With HSE, we obtain for Sr$_4$PdAu$_7$Sn$_2$Ge$_6$ (No. 121) (remark: doubtful: it includes the strain energy of another functional's geometry) a Sr$_2$Pd$_4$SnGe$_3$–Sr$_2$Au$_4$SnGe$_3$ mixing energy (P$\bar{4}$m2 endmembers as reference) of 1.055 meV/atom.